Computed values

Compound & Space group & System & Theory & Remark & Result \\
\hline
Ca1 Ge6 Ni4 & I$\bar{4}$2m & (001)-oriented surface, 13.1 Å thick layer & MACE-MPA-0 (machine-learned potential) & - & surface formation energy 0.8 J/m² \\
Al2 In3 Sb5 & Imm2 & (100)-oriented surface, 9.0 Å thick layer & HSE06 & - & calculated E$_{g}$ 1.3 eV \\
Ag3 Ba1 O6 Sr2 & C2/m & - & MACE-MPA-0 (machine-learned potential) & - & V/N 16 Å^3/atom \\
Hg1 O4 Zn3 & Pmn2$_{1}$ & - & M06-2X & doubtful & calculated widest band gap in the vicinity of the Fermi level 4.531 eV \\
Ca1 N1 Pt1 & P4$_{2}$/mmc & neutral native N interstitial (N$_{\mathrm{i}}$), 24-atom cell, chemical potentials of the pure elements & rSCAN & doubtful: it includes the strain energy of another functional's geometry & defect formation enthalpy ΔH$_{f}$ 2.0 eV \\
Al1 Cu3 Nb2 & P6$_{3}$/mmc & neutral Cu antisite on the Al site (CuAl), 36-atom cell, chemical potentials of the pure elements & SevenNet-l3i5 (machine-learned potential) & - & defect formation enthalpy ΔH$_{f}$ 1.1 eV \\
Cd2 Pb1 Se4 Zn1 & Cm & (010)-oriented surface, 8.5 Å thick layer & HSEsol & - & ionization potential (IP) 5.7 eV \\
Cu4 Hf2 Si4 Ti1 & C2/m & neutral Cu antisite on the Si site (CuSi) (next to 6 Cu, 2 Hf and 1 Ti), 33-atom cell, chemical potentials of the pure elements & r2SCAN+rVV10 & doubtful: it includes the strain energy of another functional's geometry & defect formation enthalpy ΔH$_{f}$ 0.8 eV \\
Fe2 Ni5 Pd2 & C2/m & - & PET-OMat-S (machine-learned potential) & - & ΔH$_{f}$ 0.0 eV atom⁻¹ \\
Al7 Zn2 & P$\bar{3}$1m & Cd substitutional on Zn (CdZn), sublattice concentration 1/6 & rev-vdW-DF2 & doubtful: it includes the strain energy of another functional's geometry & substitution energy 0.4 eV \\
B1 Nb1 V1 & I4/mmm & neutral missing Nb atom (Va$_{\mathrm{Nb}}$), 30-atom cell, chemical potentials of the pure elements & AM05 & doubtful: it includes the strain energy of another functional's geometry & defect formation enthalpy ΔH$_{f}$ 6.3 eV \\
Hf1 N1 Sn1 Zn1 & Cmcm & - & PET-OMAD-S (machine-learned potential) & - & ΔH$_{f}$ -0.3 eV atom⁻¹ \\
Ba2 Bi1 Li2 Sb1 & P$\bar{6}$m2 & (11$\bar{2}$0)-oriented surface, 7.4 Å thick layer & LDA & doubtful: it includes the strain energy of another functional's geometry & surface formation energy 0.7 J/m² \\
Pd1 Y3 Zn2 & P4/mmm & neutral N at an interstitial site (N$_{\mathrm{i}}$), 24-atom simulation cell & PBEsol & - & density of states N(E) averaged over approximately E$_{F}$ ± 0.4 eV 0.644 states/eV per atom \\
Hf5 Te4 & I4/m & - & HSEsol & - & calculated E$_{g}$ 0.0 eV \\
Hf3 N8 Zr5 & R$\bar{3}$m & C substitutional on N (CN) (next to 3 Hf and 3 Zr), sublattice concentration 1/16 & PBEsol & - & substitution energy 1.6 eV \\
Sb3 Se1 Zr5 & P6$_{3}$/mcm & neutral native Se interstitial (Se$_{\mathrm{i}}$), 36-atom cell, chemical potentials of the pure elements & BLYP & doubtful: it includes the strain energy of another functional's geometry & defect formation enthalpy ΔH$_{f}$ 4.2 eV \\
Mo3 W4 & C2/m & (110)-oriented surface, 4.3 Å thick layer & HSEsol & - & electron work function 4.7 eV \\
Pd3Ag4 & Immm & - & PBEsol & - & density of states N(E) averaged over approximately E$_{F}$ ± 0.4 eV 0.453 states/eV per atom \\
Cd3 S1 Te2 & P3m1 & - & r2SCAN & - & calculated widest band gap in the vicinity of the Fermi level 0.568 eV; calculated highest occupied to lowest unoccupied eigenvalue gap 0.568 eV \\
Al1 N1 Y3 & Cmcm & - & HSE06 & - & density of states N(E) averaged over approximately E$_{F}$ ± 0.4 eV 0.549 states/eV per atom \\
Cu1 Ni2 Sb1 & - & (110)-oriented film, t ≈ 10 Å, outermost Cu atoms replaced with Ag & r2SCAN & - & electron work function 4.5 eV \\
Ca2 Ni2 Zn1 & Immm & (100)-oriented surface, 4.1 Å thick layer & r2SCAN+rVV10 & - & surface formation energy 1.1 J/m² \\
Ca2 Ge3 Mn1 Ni4 & C222 & Y substitutional on Ca (YCa), sublattice concentration 1/6 & PBEsol & not the ground state & density of states N(E) averaged over approximately E$_{F}$ ± 0.4 eV 0.716 states/eV per atom; spin polarisation near the Fermi level -5.02 %; net μ$_{spin}$ per cell 10.86 μ_B; maximum local spin moment 3.302 μ_B \\